Computed values

## gas-phase dissociative electron attachment e⁻ + In(allyl)2 → In(allyl) + allyl⁻
r2SCAN-D4//ωB97X-D3(BJ) results
remark: not checked against measurements; a structure keeps a stray imaginary mode
thermochemical threshold E_th(0 K): -0.13 eV

## H-terminated Si(111) with one H per top-layer Si atom, etch step I2(g) → I (on its neighbour I) + I (on the site's own Ge), with the surface's Ge-I parted, which frees I2 (the first reaction of I2 near the Ge-Si back bond of (*Si)GeI3), 1.15 nm² slab cell
transition-state theory on rev-vdW-DF2//r2SCAN+rVV10 results
remark: r2SCAN+rVV10 missed its lab check on barriers; another bond may react more easily
log10 of the rate in s⁻¹ at which a free site reacts over the barrier with the gas at 1 Torr, 25 °C: -3.4
log10 of the rate in s⁻¹ at which a free site reacts over the barrier with the gas at 1 Torr, 250 °C: -1.0
log10 of the rate in s⁻¹ at which a free site reacts over the barrier with the gas at 1 Torr, 600 °C: 0.4
log10 of the rate constant (s⁻¹) from the adsorbed state at 25 °C: -1.9
log10 of the rate constant (s⁻¹) from the adsorbed state at 250 °C: 4.3
log10 of the rate constant (s⁻¹) from the adsorbed state at 600 °C: 7.6

## amorphous SiO2 film surface with an areal OH density of 4.1/nm², (ethylcyclopentadienyl)(pyrrolyl)ruthenium adsorbed on a full inhibitor layer of acetic acid (bound by AcOH + OH* → C2H3O2* + H2O; 3.4 per nm²), less one molecule per cell,, 1.45 nm² slab cell, gas phase at 10 Pa
transition-state theory on HSE06-D3(BJ)//r2SCAN+rVV10 results
remark: not checked against measurements; one patch of a glass that a learned potential made; the slab has a lower form; with estimated vibrations
log10 θ_eq of the intact molecule at 250 °C, neglecting reactions: -3.9

## free pair of neutral helium and cesium atoms, lowest-lying state found, central collision (b = 0), energy in the centre-of-mass frame
scalar-relativistic r2SCAN results
remark: not checked against measurements
apsis of the collision at 1 eV: 2.108 Å
apsis of the collision at 3 eV: 1.769 Å
apsis of the collision at 10 eV: 1.384 Å
apsis of the collision at 30 eV: 1.030 Å
apsis of the collision at 100 eV: 0.720 Å
apsis of the collision at 300 eV: 0.4878 Å

## HF-mediated Ge–Si bond scission in the SiGe model cluster GeH(GeH3)2-SiH3 in water, 1 M etchant, +3 explicit H2O, direct reaction, no adduct formed
LC-ωPBE-D3(BJ)/SMD//B3LYP-D4 results
remark: this method missed its lab check
ΔG of the reactant complex vs. separated reactants (25 °C): 26.0 kJ/mol
ΔG(separated reactants → TS, 25 °C) for concerted Ge–F formation, Ge–Si cleavage and H transfer: 201.0 kJ/mol
relative free energy of the product complex (PC) at 25 °C, with the sum of the isolated reactants set to zero: 30.5 kJ/mol

## AlSb (aluminum antimonide) (space group F-43m), Ge_Sb at the (111) intrinsic stacking fault, charge q = -1, vs. the same site in the bulk on the polar fault's lower-energy side
HSE06 on r2SCAN geometries (VASP) results
remark: not checked against measurements; uncertain by about 0.005 eV from the potential step across the fault
site energy at 0.5 Å from the fault center toward the anion face (hexagonal stacking): 0.027 eV
site energy at 3.1 Å from the fault center toward the cation face (hexagonal stacking): 0.020 eV
segregation energy E_seg (negative if favorable) in locally cubic stacking, 4.0 Å from the fault center on the anion-face side: 0.007 eV

## amorphous In-Zn-O with In:Zn = 1:3, O atom (neighbours Zn at 2.06 Å (which has 4 O), In at 2.11 Å (5 O), In at 2.25 Å (6 O), In at 2.33 Å (6 O), Zn at 2.50 Å (5 O); H at 2.30 Å; 2.3 Å from the defect) at interstitial H (charge 0; as H on metal; nearest metals Zn at 1.7 Å, Zn at 1.8 Å, Zn at 2.8 Å, Zn at 2.9 Å and In at 2.9 Å)
LAK on r2SCAN geometries results
remark: a learned potential made the glass; the structure isn't a minimum in HSE06; this form is never the stable one in HSE06
s-orbital spin population in the atom's PAW sphere: 0.005 electrons
atomic p spin population (PAW sphere): 0.094 electrons

## amorphous HfO2 film surface with an areal OH density of 6.7/nm², dichlorobis(cyclopentadienyl)hafnium adsorbed on a full inhibitor layer of acetylacetone (enol) (bound by Hacac + OH* → C5H7O2* + H2O; 3.3 per nm²), in-plane cell area 1.19 nm²
r2SCAN+rVV10 results
remark: not checked against measurements; one patch of a glass that a learned potential made
molecular adsorption energy (negative if bound): -0.68 eV

## initially clean (100) surface of TiN after 2.8 N per nm² have each been replaced by 3 Cl, 0.71 nm² slab cell
r2SCAN+rVV10 results
remark: a rebuilt layer, which a real surface needn't reach
E_vac − E_F: 4.64 eV
work function change relative to the unmodified surface: 1.84 eV

## aqueous oxidation of the Si-Si bond of SiH(OSiH3)(SiH3)-SiH3 (a cluster model of silicon's native oxide) by HO2⁻, 3 additional explicit water molecules, 1 M etchant, stepwise oxidation
r2SCAN-D4/SMD//B3LYP-D4 results
remark: this method missed its lab check; the change with temperature is unreliable
per-bond log10 TST rate (rate in s⁻¹) for 1 M etchant at T = 80 °C: 7.4

## CH3NCH2(ads) on IrSi(011) (b < a < c setting) with outermost Si layer
r2SCAN+rVV10//rev-vdW-DF2 results
remark: the same calculation in rev-vdW-DF2 missed its lab check
adsorption energy (negative values indicate binding): -2.00 eV
formation energy referenced to gas-phase CH4, NH3 and H2: 1.49 eV

## wurtzite GaN alloyed with Er at 8.33% of the cation sites, stress-free, Ga44Er4N48 SQS supercell, one configuration, monodomain
LDA results
remark: not checked against measurements
stress-form piezoelectric constant (e33): 1.11 C/m²
stress-form piezoelectric constant (e31): -0.52 C/m²
stress-form piezoelectric constant (e15): -0.32 C/m²
clamped-film piezoelectric coefficient e31,f: -0.89 C/m²

## MgO (magnesium oxide), native O interstitial, global-minimum configuration found for each charge state
HSE06 results
remark: not checked against measurements
lowest principal value of the force dipole tensor at defect charge q = 0 (positive when it dilates the crystal): 10.8 eV
intermediate eigenvalue of the elastic dipole tensor in charge state 0 (positive for lattice expansion): 10.8 eV
elastic dipole tensor, max. principal value (q = 0, > 0 for expansion): 21.3 eV

## clean (110) facet of Mo, reaction SiH2(NEt2)2 → SiH(NEt2)2* + H* (SiH2(NEt2)2 = bis(diethylamino)silane) at a full inhibitor layer of butanethiol (bound by BuSH → C4H9S* + ½ H2; 5.9 per nm²), 1.54 nm² slab cell, gas phase at 10 Pa
transition-state theory on optB88-vdW//r2SCAN+rVV10 results
remark: not checked against measurements; a surface atom is drawn up, over an unknown barrier; from a constrained structure, not a true saddle; the final products' energy is unknown; with estimated vibrations
log10 of the site-normalised net rate (s⁻¹) at 150 °C, parallel reactions not considered: -70.5
log10 of the site-normalised net rate (s⁻¹) at 250 °C, parallel reactions not considered: -57.7
log10 of the site-normalised net rate (s⁻¹) at 350 °C, parallel reactions not considered: -48.9

## monoclinic ZrO2 (space group P21/c), interstitial W, in the lowest form on its migration path
HSE06 results
remark: a rival form or path lies close; not checked against measurements
lowest principal value of the elastic dipole tensor for q = +2, E_F = E_VBM (positive = expansive): 8.9 eV
intermediate principal component of the defect elastic dipole in charge state +2, Fermi energy at the valence-band maximum, positive for a defect that expands the host: 21.1 eV
elastic dipole tensor, max. principal value (q = +2, E_F at VBM, > 0 for expansion): 23.0 eV

## gas-phase reaction AlMe2(O2CH) → AlHMe2 + CO2
ωB97M(2)//PBE0-D3(BJ) results
remark: not checked against measurements
enthalpy of activation at 298 K (one step): 184.8 kJ/mol

## AlN (aluminum nitride), H in an interstitial position paired with a N vacancy, charge -2, atom: Al with 1 H at 1.63 Å and 3 N at 1.97 to 2.02 Å, 1.6 Å from the defect
HSE06 ΔSCF on r2SCAN geometries results
remark: such values missed their lab check, which had only other elements
Al 2p core-level binding energy shift from the defect-free crystal: -1.41 eV

## gas-phase ion-pair formation e⁻ + SnMe(OMe) → Sn(OMe)⁺ + CH3⁻ + e⁻
PBE0-D3(BJ)//ωB97X-D3(BJ) results
remark: not checked against measurements
thermochemical threshold E_th(0 K): 8.95 eV

## CHCHCHC(CH)CHC adsorbed on Ru(0001) already carrying 3.9 O adatoms per square nanometre, slab cell with a surface area of 1.02 nm²
rev-vdW-DF2 results
remark: this method missed its lab check on clean surfaces; the layer rearranges into a higher form than its reference, and a lower one may exist
formation energy (reference species: CH4(g), H2(g)): 6.86 eV
change in adsorption energy relative to the clean surface (positive = weaker binding): 1.01 eV

## Br-loss channel forming PCl2⁻ in DEA to gaseous PCl2Br
CCSD(T)//ωB97X-D3(BJ) results
remark: not checked against measurements
thermochemical threshold E_th(0 K): 0.92 eV

## the reaction SiHF* → SiF* + H* on Si/Ti-terminated C54-TiSi2(131) (axes a < b < c)
rev-vdW-DF2 results
remark: not checked against measurements
reaction energy at infinite separation of the adsorbed species: 0.15 eV

## wurtzite GaN with Mg on 25% of the cation sites and W on 8.33% of the cation sites, stress-free, one quasi-random Ga32Mg12W4N48 cell
PBEsol results
remark: the same calculation in HSE06 missed its lab check
calculated band gap (counting any defect levels): 0.61 eV

## H atom loss on electron ionization of gaseous As(O)H2 leaving a rearranged As(O)H⁺ cation and 2 free electrons
r2SCAN-D4//ωB97X-D3(BJ) results
remark: not checked against measurements
thermochemical threshold E_th(0 K): 10.10 eV

## Au (gold) (space group Fm-3m), free-standing [111] NW (diameter 0.56 nm), temperature 300 K, axial current flow, 10 atoms in the 1D unit cell
PBEsol on rescaled r2SCAN geometries results
remark: not checked against measurements; partly reconstructed from the ideal cut
G_ball (ΔE_F = -0.2 eV): 2.97 G₀
G_ball (ΔE_F = -0.1 eV): 2.99 G₀
G_ball (ΔE_F = +0.1 eV): 3.00 G₀
G_ball (ΔE_F = +0.2 eV): 2.88 G₀

## layered hexagonal (held flat) AlN with In on 25% of the cation sites, with the dopants filling adjacent basal planes in turn, stress-free, Al36In12N48 cell
PBEsol results
remark: not checked against measurements
E − E_wz: 347.1 meV per formula unit

## intermediate in the gas-phase ligand-exchange reaction RhCl3 + Al(CH3)3 → Rh(CH3)Cl2 + Al(CH3)2Cl, singlet spin state, has both the bonds the reaction breaks and those it forms, lies off the path
ωB97X-D3(BJ) results
r(Rh–Al) for the extra bond linking the two reactants: 2.34 Å
Mayer bond order for the additional inter-reactant Rh-Al bond: 0.42
r(Rh–C) for the extra bond linking the two reactants: 2.25 Å
Mayer bond order for the additional inter-reactant Rh-C bond: 0.56
Hirshfeld charge of the first reactant fragment: -0.20 e

## F on O's site in amorphous In-Ga-Zn oxide (In:Ga:Zn = 1:3:6), mean over sites
DD-PBE0 results
remark: a learned potential made the glass; not checked against measurements
reaction energy for filling the oxygen vacancy with ½F2 (charge state 0 → +1, Fermi level at the CBM, negative if favorable): -3.78 eV
reaction energy for filling the oxygen vacancy with ½F2 (charge state +2 → +1, Fermi level at the CBM, negative if favorable): -5.12 eV

## amorphous In-Ga-Zn oxide (In:Ga:Zn = 4:2:3), O atom (bonded to 1 In, 1 Ga and 2 Zn; 2.77 Å from the defect) at an O vacancy holding one H (charge +1; as H on metal; the missing O was bonded to 1 In, 1 Ga and 2 Zn; nearest metals Zn at 1.9 Å, Zn at 2.0 Å, Ga at 2.9 Å, Ga at 3.0 Å and In at 3.7 Å)
LAK on r2SCAN geometries results
remark: such values missed their lab check; a learned potential made the glass; includes a lasting rearrangement of the glass
¹⁷O QCC (C_Q): 2.98 MHz

## Si_3≡C• defect near the interface of SiO2 on the polar faces of 4H-SiC, 0.8 Å into the 4H-SiC from interface 2, the C face, (000-1), of 4H-SiC against SiO2, total charge 0, reaction: C-F + H2O → C-OH + HF
r2SCAN + harmonic transition-state theory results
remark: one path at one site in one model; an end point may not be fully relaxed; the reactants have a lower arrangement; only H's modes are counted, with one too many at the saddle; no tunnelling; not checked against measurements
KIE (k_H/k_D) of the forward reaction at 125 °C: 1.1
KIE (k_H/k_D) of the forward reaction at 400 °C: 1.1

## atomistic model 2 of SiO2 on the (001) surface of silicon, O atom (bonded to 2 Si at 1.61 to 1.63 Å with an angle of 140°; 1.9 Å from the defect's centre; 0.3 Å into the amorphous SiO2 from the interface) at an O vacancy with added H (charge +1; 1.3 Å into the Si from the interface) in a stack
PBEsol ΔSCF on HSE06 geometries results
remark: atoms' shifts narrowly missed their lab check; one small model of the interface
core-level shift (CLS) of O 1s from its mean binding energy inside the pristine (defect-free) amorphous SiO2: -0.26 eV
O 1s core-level shift in the initial-state approximation, relative to the average for atoms inside the amorphous SiO2 in the absence of the defect: 0.79 eV
core-hole relaxation contribution to the O 1s chemical shift vs. the defect-free a-SiO2 interior average: -1.05 eV

## InGaZnO4 in a low-density amorphous state at 5.24 g/cm³, Zn atom (bonded to 4 O at 1.91 to 2.03 Å), defect-free quenched configuration #5
r2SCAN results
remark: such values missed their lab check; a learned potential made the glass
⁶⁷Zn quadrupolar coupling constant C_Q: 34.9 MHz
quadrupole asymmetry parameter η: 0.11

## gas-phase dissociative ionization e⁻ + Ru(allyl)(CO)3 → Ru(CO)3 + allyl⁺ + 2 e⁻
B2GP-PLYP-D3(BJ)//ωB97X-D3(BJ) results
remark: not checked against measurements
thermochemical threshold E_th(0 K): 10.64 eV